We ran RPBE//r2SCAN+rVV10 on the reaction Al(acac)2* + F* + Hacac(g) → Al(acac)3* + HF(g) at a top Al atom (originally bonded to 5 F) on AlF₃ in amorphous form (1.39 nm² cell) (remark: not checked against measurements; a state may be metastable; crowded by its periodic images; one site of one small amorphous model) and found that its reaction energy of the ligand's uptake is 1.68 eV.
When the reaction Si2H6(g) + H* → SiH3* + SiH4(g) (exchange with a surface group; the molecule's Si atom gives one of its own H atoms to the leaving group, and takes the surface's) at a surface Si atom on H-terminated Si(001)-(2×1) (2.36 nm² cell) is calculated with RPBE//r2SCAN+rVV10 (remark: not checked against measurements), the E_ads of the unreacted molecule (negative = bound) is 0.39 eV, the energy change on going from the separated reactants to the separated products is -0.11 eV, the reaction energy from separated reactants to adsorbed products, before desorption is 0.08 eV and the E_des (product) is -0.18 eV.
We ran r2SCAN+rVV10 on 3-hexyne adsorbed on amorphous Si2N2O with 1.7 NH2, 3.4 OH and 3.4 NH per nm² (coverage 0.85 per nm², intact) (remark: one small patch, and a learned potential made the glass; the surface is metastable, as it has a lower form) and found that its Q_Bader(adsorbate), net is 0.04 e and its adsorbate-induced shift of the vacuum level is -0.26 eV.
We ran PBE0-D3(BJ)/SMD//B3LYP-D4 with no outer waters on the aqueous conversion of [Zr(C2H3O2)(OH)3(H2O)2] (distorted octahedral, singlet, ligand bound by 1 carboxyl O) to [Zr(C2H3O2)(OH)3(H2O)2] (pentagonal bipyramidal, singlet, ligand bound by 2 carboxyl O) (ligand, in any protonation state: acetate) (remark: not checked against measurements) and found that its standard-state Gibbs free energy change (25 °C) is 14.6 kJ mol⁻¹.
When the wet-etch step in which aqueous OH⁻ breaks the Y-O bond of the Y₂O₃ cluster model YCl₂(H₂O)-OY(OH)₂(H₂O) (3 further explicit waters, etchant at 1 mol/L, hydrolysis) is calculated with ωB97M-V/SMD//B3LYP-D4 (remark: this method missed its lab check; includes the metal's uptake of water; the metal may hold too few waters; forms with a further bridge, which can be much lower, were left out), the electronic complexation energy (reactant complex minus separated reactants) is -185.3 kJ mol⁻¹, the transition-state electronic energy for Y–O bond cleavage relative to separated reactants is -129.0 kJ mol⁻¹ and the electronic energy of the exit-channel complex relative to the separated-reactant asymptote is -133.9 kJ mol⁻¹.
When the O-site N dopant in amorphous InGaZnO (In/Ga/Zn = 3/2/1) (at an O site originally bonded to Ga at 1.88 Å, Zn at 1.98 Å, In at 2.36 Å, In at 2.58 Å) is calculated with HISS (remark: a learned potential made the glass; not checked against measurements, and a related check on crystals missed; a single hole may be bound too weakly; one site in one model), the effective U parameter (correlation energy) is 0.06 eV.
We ran r2SCAN on r2SCAN+rVV10 geometries on one CO2 molecule in borophosphosilicate glass with three B and two P to 14 Si (modelled as Si28B6P4O75) (at one cell's lowest site, centred 2.95 Å from the nearest atom of the undisturbed glass, closest contact C to O 2.94 Å) (remark: not checked against measurements; the glass is a bond-switching model) and found that its insertion energy (from the gas phase, negative when bound) is -0.15 eV.
We ran ωB97M-V//ωB97X-D3(BJ) on an intermediate of the gas-phase ligand exchange IrCp(CO)2 + AlCl3 → IrCl(CO)2 + AlCpCl2 (singlet, with both the old and the new bonds) (remark: not checked against measurements) and found that its enthalpy relative to the separated reactants at 298 K is -16.8 kJ mol⁻¹.
We ran DD-r2SCAN on Fe on the Si site in zinc-blende SiGe (an ordered alloy, net spin 4 μB at charge 0 and 5 μB at charge -1) (remark: the spin is unsure) and found that its mass-weighted displacement ΔQ between charge states 0 and -1 is 1.08 amu^½ Å and its maximum atomic displacement between charge states 0 and -1 is 0.05 angstrom.
When wurtzite Al₀.₈₃Sc₀.₁₇N alloyed with In at 8.33% of the cation sites (stress-free, one quasi-random Al36Sc8In4N48 cell, single domain) is calculated with r2SCAN+rVV10, the clamped-ion piezoelectric stress constant e33 is -0.54 C m⁻², the internal-relaxation part of the piezoelectric stress coefficient e33 is 2.38 C m⁻² and the unrelaxed-ion elastic constant C33 is 405 GPa.
We ran HSE06 on r2SCAN geometries on an O atom (of a hydroxyl; neighbours Ga at 1.95 Å (which has 4 O), Zn at 2.08 Å (4 O), Zn at 2.10 Å (5 O); H at 0.992 Å; 0.99 Å from the defect) at interstitial H (charge -1; as a hydroxyl; nearest metals Ga at 2.3 Å, Ga at 2.4 Å, Zn at 2.6 Å, Zn at 2.6 Å and Zn at 2.6 Å) in amorphous In-Ga-Zn oxide (In:Ga:Zn = 2:1:1) (remark: such values missed their lab check; a learned potential made the glass; it may ionize in a larger cell; metals trap two of the electrons, and in HSE06 such forms are almost never as stable as charge +1) and found that its ¹⁷O QCC (C_Q) is -4.39 MHz and its quadrupole asymmetry parameter η is 0.54.
We ran B2GP-PLYP-D3(BJ)//ωB97X-D3(BJ) on the formation of the ZrClBr₂⁺/Cl⁻ ion pair in electron collisions with free ZrCl₂Br₂ molecules (remark: not checked against measurements) and found that its minimum energy thermochemically required for the reaction at 0 K is 9.10 eV.